Simulation summary

## AgSi2BP4 (I-42m)
r2SCAN with the gap of HSE06, with independent particles results
n_max at 1550 nm: 3.46

## cubic La3Cu3Bi4 (I-43d)
HSEsol results
computed minimum direct band gap: 0.59 eV
density: 9.71 g/cm^3
energy relative to competing phases: -37 meV per atom

## LiInSi (F-43m), (110) surface
r2SCAN+rVV10 results
surface energy: 0.68 J m-2

## MgO (P63/mmc)
HSE results
computed minimum direct band gap: 6.23 eV
measured: MgO (NaCl type, Fm-3m): band gap 8.0 eV

## tetragonal Ba2BiF2 (I4/mmm)
r2SCAN+rVV10 results
density: 6.27 g/cm^3
energy relative to competing phases: 7 meV per atom
cohesive energy E_c: 4.72 eV atom⁻¹
DOS(E_F): 0.18 per eV per atom

## triclinic Pb7Sb2F20 (P-1)
r2SCAN+rVV10 results
static k value: 27.7

## orthorhombic InAlP2 (Pna2_1)
HSEsol results
remark: without LO-TO splitting
highest Γ-point phonon frequency: 445 1/cm

## tetragonal Be2GeSiN4 (I-4)
Boltzmann equation in the hybrid HSE06 results
proportion of lattice thermal conductivity due to interband phonon tunnelling at 300 K (Boltzmann transport, HSE06): 0.08 %
HSE06 Boltzmann-transport lattice thermal conductivity anisotropy (highest/lowest direction) at 300 K: 1.22
lattice contribution to the thermal conductivity at 300 K, minimized over direction (Boltzmann equation, HSE06 hybrid functional): 92.21 W/(m K)
mean ratio of phonon linewidth to phonon frequency at 300 K from the Boltzmann equation with HSE06 force constants: 0.18 %
HSE06 lattice thermal conductivity κ_lat at 300 K, averaged over x, y and z: 99.0 W/(m K)

## Sc4N3 (R-3m)
r²SCAN results
mean atomic volume: 13.4 Å3/atom

## trigonal Ba5Pt2W2O15 (P321), non-spin-polarized
r²SCAN results
density: 8.43 g/cm^3
cohesive energy E_c: 5.71 eV atom⁻¹

## hexagonal GaGeSe (P6_3mc)
HSE06 with spin-orbit coupling results
computed electronic band gap: 1.00 eV

## Ca6CBi2 (Fm-3m), temperature: 900, bands: hse06, carriers: electrons, doping: 19
perturbation theory (r2SCAN) results
high-frequency dielectric constant ε_∞ used in the AMSET calculation: 13.4